{"compound": "Si(111) with adsorbed H covering the rest of the surface", "system": "band of the scissor of PH2 bonded to Si (one mode per cell) at the reacting site after the step PH3(g) → PH2* + H* (at two neighbouring top atoms (bare Si and bare Si)), in-plane cell area of 1.2 nm²", "method": "r²SCAN+rVV10", "remark": "not checked against measurements; this method's intensities are noisy on Si and Ge, and weak ones by twofold or more; the product may have lower forms", "out-of-plane IR intensity per cell [km/mol]": 2.8}